{"formula": "CFeLu", "sg": "No. 131", "xc": "r²SCAN", "mean atomic volume [Å³/atom]": 14.8}